[SCAN+rVV10] CsNbCl6 (R-3m, no. 166), Zr incorporated on the Nb sublattice, 1 in every 4 substituted: total spin magnetic moment of the cell = 0.998 μB, maximum spin magnetic moment on a single atom = 0.096 μB
[DFT-PBEsol] MgAl10O16 (R3m, no. 160), H incorporated on the O sublattice (site 1 of 8), 1 in every 16 substituted: total spin magnetic moment of the cell = 0.999 μB, maximum spin magnetic moment on a single atom = 0.192 μB
[TASK] YSeO3F (P2_1/c, no. 14), P incorporated on the O sublattice (3-fold site), 1 in every 12 substituted: total spin magnetic moment of the cell = 1.002 μB, maximum spin magnetic moment on a single atom = 0.404 μB
[DFT (LDA)] GaAl6P2As5 (R3m, no. 160), Sn incorporated on the Al sublattice (site 6 of 6), 1 in every 18 substituted (remark: doubtful): total spin magnetic moment of the cell = 0.207 μB, maximum spin magnetic moment on a single atom = 0.042 μB